Computed values

Q: What does r2SCAN+U give for orthorhombic CoMgO$_{4}$Sn (space group #74)?
A: The VB1–VB2 splitting in the spin channel of the VBM is 0.00 eV.

Task: estimate the r2SCAN+U result for cubic F$_{6}$HfV (space group #225).
Answer: VB1–VB2 splitting in the spin channel of the VBM 0.00 eV

Task: estimate the r2SCAN+U result for Zn2V3O8 (space group P-1).
Answer: VB1–VB2 splitting in the spin channel of the VBM 0.05 eV

Task: estimate the DFT (r2SCAN) result for cubic Cu$_{2}$MnTe$_{2}$ (space group #216).
Answer: VB1–VB2 splitting in the spin channel of the VBM 0.00 eV